Task: estimate the DFT-PBEsol result for Au2O3Br in R-3m.
Answer: volume 16.4 Å³ per atom

Task: estimate the HSE06@PBE result for an isolated sheet of BiSbS$_3$ (biaxial in-plane strain ε = +0.8%) (remark: doubtful).
Answer: ionization potential 6.59 eV

Q: What does PET-OMAD-S (machine-learned potential) give for rhombohedral HfZrCN in R3m, rhombohedral?
A: The volume is 12.0 Å³ per atom.

Task: estimate the DFT-PBEsol result for Pd2TeSeS2 in Pc (remark: doubtful: it relaxed to a cell whose proportions differ from the given one's by over 8%).
Answer: volume 21.1 Å³ per atom

Q: What does DFT-PBEsol give for trigonal ZrSiC$_2$ in P3m1, trigonal (biaxially strained by +1% in the (0001) plane)?
A: The lowest optical phonon at the zone centre (negative if imaginary) is 38.73 cm⁻¹.

Task: estimate the DFT-PBEsol result for CuFeV2O7 in C2 (+2.4% biaxial strain in the (010) plane, other dimensions held).
Answer: mean distance to the nearest neighbour 1.779 Å, shortest distance from Fe to its first shell of neighbours 1.971 Å and longest distance from Fe to its first shell of neighbours 2.090 Å

Task: estimate the TPSS result for hexagonal LuH$_3$O$_3$ in P6$_3$, hexagonal (biaxially strained by +3% in the (11$\bar{2}$0) plane) (remark: doubtful: the cell may not be fully relaxed).
Answer: volume 8.0 Å³ per atom

Task: estimate the GFN1-xTB (tight binding) result for hexagonal ordered Mo$_{0.5}$W$_{0.5}$S$_2$ in P$\bar{6}$m2, hexagonal (remark: doubtful: it relaxed to a cell whose proportions differ from the given one's by over 8%).
Answer: volume 17.3 Å³ per atom

Q: What does DFT-PBEsol give for monoclinic Y$_3$Sc$_4$N$_7$ in Cm, monoclinic (remark: doubtful: the gap is so narrow that the bands may be crossed or inverted)?
A: The calculated band gap is 0.03 eV.

Q: What does DFT-PBEsol give for YInAlN3 in P-3m1 (P-3m1 order with 33% unlike pairs)?
A: The mean electron mass is 0.41 electron masses.

Q: What does MACE-MPA-0 (machine-learned potential) give for Y2ScAlO6 in R-3?
A: The volume is 11.7 Å³ per atom.

Q: What does PBE0 give for tetragonal ordered Sn$_{0.125}$Ge$_{0.125}$Si$_{0.75}$ in P$\bar{4}$2m, tetragonal (at a pressure of 6 GPa)?
A: The calculated smallest direct gap is 1.299 eV.